Simulation summary

With r2SCAN, we obtain for the (010) surface of BiTa2O6F [Imma] (remark: perhaps lowered by a distortion) a surface energy per unit area of 0.76 J/m2. With r2SCAN, we obtain for MgCd2Te3 [Cc, no. 9] a shear modulus of 14 GPa and a Young's modulus of 37 GPa. With r²SCAN+rVV10, we obtain for the (110) Al2SiTe surface [I-42d, no. 122] a valence band maximum below the vacuum level of 5.15 eV. Calculations on Sr4NdMn5O15 [C2/m] with r2SCAN yield a density of 6.07 g/cc, an energy relative to the most stable decomposition products of 15 meV per atom and a DOS at the Fermi level of 0.01 per eV per atom. Calculations on potassium hexafluorophosphate [Fm-3m, no. 225] with r2SCAN yield a total magnetic moment per atom of 0.00 μB per atom. Calculations on the (110) surface of NdTa2O6F [Imma] with r2SCAN yield a surface energy per unit area of 0.97 J/m2. Calculations on Na2BaTa2O7 [I4/mmm, no. 139] with r2SCAN yield a ΔH_f of -2.94 eV/atom. With r2SCAN, we obtain for Ni3InSn2 [P6/mmm, no. 191] a density of 8.60 g/cc, an energy relative to the most stable decomposition products of -9 meV per atom, an E_coh per atom of 4.05 eV/atom and a DOS at the Fermi level of 0.33 per eV per atom. With r2SCAN, we obtain for the (210) surface of orthorhombic MgGeN2 [Pna21] a surface energy per unit area of 2.01 J/m2. With DD-RSH-CAM with spin-orbit coupling, we obtain for chalcopyrite MgSnP2 a calculated minimum direct energy gap less the fundamental gap with the dielectric-dependent range-separated hybrid DD-RSH-CAM of 0.00 eV. Calculations on Zn3MnS4 [I-42m, no. 121] with r²SCAN+rVV10 yield a shear modulus of 29 GPa and a Young's modulus of 77 GPa. Calculations on Ti6BeBi2 [P-62m, no. 189] with r2SCAN yield an atomic volume of 18.2 Å³ per atom. With derived from the RPA on the volume (on r²SCAN's orbitals), we obtain for HfCuGe [I4/mmm, no. 139] a density (RPA) of 11.04 g/cc. With r2SCAN, we obtain for the (010) Li4ScF7 surface [P-1, no. 2] a surface energy per unit area of 0.07 J/m2. Calculations on the (111) antiperovskite Co3InN surface with r2SCAN yield a surface energy per unit area of 1.47 J/m2. Calculations on BaNi4O8 [R-3m] with HSE06 yield a total magnetic moment per atom of 0.00 μB per atom.